PBE run on Rh2S3, (0001) film, about 8 Å thick, with In for the outermost Rh finished: electron affinity χ = 4.3 eV
PBEsol run on rhombohedral Hf3Si3N8 (R3, No. 146) finished: directionally averaged hole effective mass (harmonic mean) = 1.504 m0
PBE run on cubic TiSrO3, neutral antisite Ti on the Sr sublattice, 40-atom host supercell finished: total spin moment per cell = 1.998 μB, largest atomic spin magnetic moment = 1.511 μB
PBEsol run on Nb3S3TeSe2, ultrathin sheet (remark: doubtful) finished: WF = 5.4 eV
AM05 run on corundum V2O3, F substituting for O, 1-in-24 replacement finished: N(E) within ~0.4 eV of EF = 0.567 states/eV per atom, spin polarization P close to the Fermi level = 17.35 %, total spin moment per cell = 17.35 μB, largest atomic spin magnetic moment = 1.215 μB
PET-OMAD-S (machine-learned potential) run on InSb3Se4S2, ultrathin sheet finished: E_f = -0.3 eV/atom
PBE run on fluorite-type NiSi2(110) surface, 5.8 Å thick layer finished: N(E) within ~0.2 eV of EF = 0.442 states/eV per atom
MACE-MPA-0 (machine-learned potential) run on orthorhombic Bi2CdO6 (Pmn21, No. 31) finished: E_f = -1.0 eV/atom